Simulation summary

The point defect V_Si (q = 0) (site 1 of 2) in RuNi₃Si₈ (#69) (cell size N_atoms = 24) was studied in HSE06 hybrid DFT, where its density of states within about 0.4 eV of the Fermi level equals 0.225 states/eV per atom. WMo₂Ga (#131) was studied in AM05, where its density of states within about 0.4 eV of the Fermi level equals 0.420 states/eV per atom. Within BEEF-vdW, the point defect Hf_Zr in ZrNbN₂ (#186) (dopant: Hf, 12.5%) (remark: doubtful: the cells may differ in a second way, such as a distortion that only some of them made, so their differences needn't come from the stated change) is found to have a density of states within about 0.4 eV of the Fermi level of 0.391 states/eV per atom. Cr-site vanadium (site 1 of 2) in Cr₃Se₄ (#2) (substituted fraction x = 1/12) was studied in GGA-PBEsol, where its density of states within about 0.4 eV of the Fermi level equals 0.479 states/eV per atom, its spin polarisation near the Fermi level equals -2.08 %, its net spin moment of the cell equals 0.553 μB and its largest spin moment on one atom equals 2.727 μB. Within HISS, the point defect Nᵢ (q = 0) in Hf₄IrZn₃ (#47) (cell size N_atoms = 32) is found to have a density of states within about 0.4 eV of the Fermi level of 0.353 states/eV per atom. The point defect V_Cr (q = 0) in CuCoCr₄S₈ (#216) (cell size N_atoms = 28) was studied in HSE06 hybrid DFT, where its density of states within about 0.4 eV of the Fermi level equals 0.174 states/eV per atom, its spin polarisation near the Fermi level equals 81.78 %, its net spin moment of the cell equals 22 μB and its largest spin moment on one atom equals 2.981 μB. Within r2SCAN meta-GGA, the point defect V_Y (q = 0) (next to 2 Pt and 2 Se) in Y₇Pt₂Se₂ (#44) (cell size N_atoms = 33) is found to have a density of states within about 0.4 eV of the Fermi level of 0.763 states/eV per atom. The point defect V_Sc (q = 0) in Sc₄RuIr₃ (#139) (cell size N_atoms = 32) was studied in r2SCAN meta-GGA, where its density of states within about 0.4 eV of the Fermi level equals 0.412 states/eV per atom. The point defect S_Te (site 1 of 2) in Y₈Bi₃SbTe₄ (#166) (substituted fraction x = 1/8) was studied in r2SCAN+D3(BJ), where its density of states within about 0.4 eV of the Fermi level equals 0.399 states/eV per atom. The point defect V_Hg (q = 0) in Pd₅HgSe (#123) (cell size N_atoms = 28) was studied in GGA-PBEsol, where its density of states within about 0.4 eV of the Fermi level equals 0.466 states/eV per atom. The point defect Si_Al (13-fold site) in φ-Mn₃Al₁₀ (substituted fraction x = 1/20) was studied in HSE06 hybrid DFT, where its density of states within about 0.4 eV of the Fermi level equals 0.348 states/eV per atom, its spin polarisation near the Fermi level equals -4.04 %, its net spin moment of the cell equals 18.58 μB and its largest spin moment on one atom equals 3.499 μB. Within GGA-PBEsol, the point defect Mn_V (site 1 of 5) in V₁₁Ru (#12) (substituted fraction x = 1/22) is found to have a density of states within about 0.4 eV of the Fermi level of 1.219 states/eV per atom. Within r2SCAN+D3(BJ)-ATM+SOC, the point defect V_Y (q = 0) in Y₂ZnIn (#225) (cell size N_atoms = 32) is found to have a density of states within about 0.4 eV of the Fermi level of 0.629 states/eV per atom. The point defect Ga_Al (next to 4 Pt) in Pt₂CuAl₃ (#115) (substituted fraction x = 1/12) was studied in optPBE-vdW, where its density of states within about 0.4 eV of the Fermi level equals 0.384 states/eV per atom. Within r2SCAN meta-GGA, HfCrAuSi₂ (#119) is found to have a density of states within about 0.4 eV of the Fermi level of 0.557 states/eV per atom, a spin polarisation near the Fermi level of -18.77 % and a largest spin moment on one atom of 3.069 μB. Within HSE06 hybrid DFT, the point defect Zr_Ti in HfGa2-type TiAl₂ (substituted fraction x = 1/8) is found to have a density of states within about 0.4 eV of the Fermi level of 0.321 states/eV per atom. The point defect Pt_Pd (11-fold site) in ZrPd₆Si₄ (#187) (substituted fraction x = 1/36) was studied in HSE06 hybrid DFT, where its density of states within about 0.4 eV of the Fermi level equals 0.305 states/eV per atom. Within SOGGA11, the point defect S_N (site 4 of 4) in Ti₅VN₃ (#65) (substituted fraction x = 1/12) is found to have a density of states within about 0.4 eV of the Fermi level of 0.624 states/eV per atom. Cl substituting for S (site 3 of 4) in PtSTe (Pm) (1 in 16) was studied in r2SCAN+D3(BJ), where its density of states within about 0.4 eV of the Fermi level equals 0.306 states/eV per atom. Within rev-vdW-DF2, K substituting for Sr in SrZnF5 (C2/c) (1 in 4) (remark: doubtful: the average over energy may be far from the value at the Fermi level itself, and can even change the other way) is found to have a density of states within about 0.4 eV of the Fermi level of 0.837 states/eV per atom. NiAg2Cu2Ir2 (Cm) was studied in r2SCAN meta-GGA, where its density of states within about 0.4 eV of the Fermi level equals 1.066 states/eV per atom. The point defect Tl_Ga in VGa₂Al₈ (#2) (substituted fraction x = 1/6) was studied in rev-vdW-DF2, where its density of states within about 0.4 eV of the Fermi level equals 0.433 states/eV per atom. Within GGA-PBEsol, AgCuAl3 (I4mm) (remark: doubtful) is found to have a density of states within about 0.4 eV of the Fermi level of 0.331 states/eV per atom. inverse Heusler Fe₂CoSi was studied in GGA-PBEsol, where its density of states within about 0.4 eV of the Fermi level equals 0.572 states/eV per atom, its spin polarisation near the Fermi level equals 6.09 % and its largest spin moment on one atom equals 2.630 μB. The point defect Ag_Nb in Nb₃S₄ (#176) (substituted fraction x = 1/12) was studied in SG4, where its density of states within about 0.4 eV of the Fermi level equals 0.422 states/eV per atom. The point defect Sn_Pb in Ti₆Pb₂O (#164) (substituted fraction x = 1/6) was studied in HSE06 hybrid DFT, where its density of states within about 0.4 eV of the Fermi level equals 0.605 states/eV per atom. The point defect Ca_Ta in TaPd (#129) (substituted fraction x = 1/16) was studied in GAM, where its density of states within about 0.4 eV of the Fermi level equals 0.544 states/eV per atom. Within r2SCAN meta-GGA, TiNb₂Ru₄Al (#166) is found to have a density of states within about 0.4 eV of the Fermi level of 0.516 states/eV per atom. Within r2SCAN meta-GGA, TiMnS₄ (#12) is found to have a density of states within about 0.4 eV of the Fermi level of 0.168 states/eV per atom, a spin polarisation near the Fermi level of 37.02 % and a largest spin moment on one atom of 3.050 μB. La₆Ni₆Au₆Sn₁₁Sb (#35) was studied in r2SCAN meta-GGA, where its density of states within about 0.4 eV of the Fermi level equals 0.392 states/eV per atom. ScRh₃B₄ (#176) was studied in HISS, where its density of states within about 0.4 eV of the Fermi level equals 0.122 states/eV per atom. Within optB88-vdW, the point defect Al_Ge (site 7 of 7) in SnGe₇ (#44) (substituted fraction x = 1/28) is found to have a density of states within about 0.4 eV of the Fermi level of 0.141 states/eV per atom.